* monoclinic AuNa5BrCl3 (Cm, #8): PBEsol enthalpy of formation -1.41 eV atom⁻¹
* Th3P4-type U3Sb4, Ta substituting for U, 1 in 12: PET-OMat-S (machine-learned potential) substitutional energy 1.41 eV
* thortveitite-type In2Ge2O7 (C2/m), Ni substituting for In, 1 in 6: HSE06 theoretical largest gap near EF 1.726 eV, theoretical E_gap (HOMO-LUMO) 1.478 eV, total spin magnetic moment of the cell 1 μ_B, maximum atom-resolved spin moment 1.075 μ_B; vs lab value: undoped In2Ge2O7 (C2/m): band gap 4.43 eV
* monoclinic Cd8S6TeSe (Pm, #6): PBEsol median of the energy distribution of optical transitions 4.878 eV, ΔE_mix vs. R3m Cd4S3Te and R3m Cd4S3Se 0.686 meV/atom
* orthorhombic Sc7As2Te2 (Imm2, #44), neutral Te vacancy (8-fold site), 33-atom cell: LDA (remark: doubtful: the average over energy may be far from the value at the Fermi level itself, and can even change the other way) DOS within ~0.4 eV of EF 1.112 states/eV per atom
* CsCl-type IrSc, neutral Sc antisite on the Ir site, 32-atom cell, Ir-rich: BEEF-vdW formation energy E_f 4.45 eV
* PtCuZn3Sn2 (P63/mmc): LDA DOS within ~0.4 eV of EF 0.263 states/eV per atom
* monoclinic lanthanum scandate(0 0 1) (P2_1/m, #11), 6.4 Å film: r²SCAN EA 1.54 eV
* C15 NbCr2 (Fd-3m), Sr substituting for Nb, 1 in 8: r²SCAN DOS within ~0.4 eV of EF 0.921 states/eV per atom
* TaV2WTe8 (Imm2): PET-OMat-S (machine-learned potential) (remark: doubtful: it includes the strain energy of another functional's geometry) enthalpy of formation -0.26 eV atom⁻¹
* ScInTe2 (R3m), neutral Te vacancy (site 1 of 2), 28-atom cell: HSE12s (remark: doubtful: the average over energy may be far from the value at the Fermi level itself, and can even change the other way) DOS within ~0.4 eV of EF 0.117 states/eV per atom
* tetragonal Cu4CsS3 (P4/mmm, #123), Mn substituting for Cu, 1 in 16: LDA (remark: doubtful: it includes the strain energy of another functional's geometry) substitutional energy -0.37 eV
* orthorhombic C2N2H5Cl (Cmc2_1, #36): HISS theoretical smallest direct gap 7.416 eV
* tetragonal La8Ge5Sb (I-4, #82), neutral La vacancy (3-fold site), 28-atom cell: HSE06 (remark: doubtful) DOS within ~0.4 eV of EF 0.357 states/eV per atom
* rhombohedral Lu8O8H7F (R3m, #160): HSE06 CBM effective mass 0.85 m0
* α-zinc sulphate, As substituting for O (site 2 of 3), 6.25% As: SCAN0 (remark: doubtful) theoretical largest gap near EF 3.139 eV
* monoclinic Nb2PtTe6 (C2/m, #12), atomically thin sheet, 1 layer: r2SCAN+rVV10 DOS within ~0.2 eV of EF 0.225 states/eV per atom
* tetragonal Al5NiCo4 (P4/mmm, #123): MEAM (force field) (remark: without LO-TO splitting) highest optical phonon frequency at Γ 412 cm⁻¹
* tetragonal Sn4AgPt3Sr2 (P-4m2, #115), Ni substituting for Pt (4-fold site), 1 in 12: PBEsol substitutional energy 1.01 eV
* LaPd4In2 (I4/mmm): HSE06 theoretical bandgap 0.00 eV
* tetragonal Ag5MgCa4 (P4/mmm, #123), Hf substituting for Ca (8-fold site), 1 in 16: vdW-DF2 (remark: doubtful: it includes the strain energy of another functional's geometry) substitutional energy 1.89 eV
* monoclinic InAg2Au6 (C2/m, #12): LDA (remark: doubtful) DOS within ~0.2 eV of EF 0.247 states/eV per atom
* triclinic V7TiO16 (P1, #1): PBEsol magnetization M 0.29 μB/atom
* trigonal Mn2PbCl6(11-20) (P-31m, #162), 9.7 Å film: PBEsol maximum atom-resolved spin moment 4.419 μ_B
* rhombohedral GaRuF6 (R-3, #148): r²SCAN cell parameter a 4.955 Å, lattice parameter c 13.42 Å
* ramsdellite titanium dioxide, Li substituting for Ti, 1 in 8: HSE06 substitutional energy 10.25 eV
* tetragonal PbZnS2 (P4/mmm, #123): r²SCAN ρ 6.401 g cm⁻³, average nearest-neighbor distance 2.786 Å, mean separation ⟨d⟩ between lead and its 6 closest neighbors 2.795 Å, mean separation ⟨d⟩ between zinc and its 6 closest neighbors 2.795 Å
* NbRh (P4/mmm), Ti substituting for Nb, 1 in 16: HSE06 DOS within ~0.4 eV of EF 0.683 states/eV per atom
* TiMoAl4 (I-4m2), neutral Al vacancy (next to 8 Al and 4 Mo), 48-atom cell: HISS DOS within ~0.4 eV of EF 0.390 states/eV per atom
* tetragonal AlZn4Au3Ba2 (P-4m2, #115): PBEsol DOS within ~0.4 eV of EF 0.502 states/eV per atom
* tetragonal CuTiSb (I4/mmm, #139): vdW-DF2 DOS within ~0.2 eV of EF 0.757 states/eV per atom
* L21 InAu2Hf, Sn substituting for In, 1 in 8: r²SCAN DOS within ~0.4 eV of EF 0.325 states/eV per atom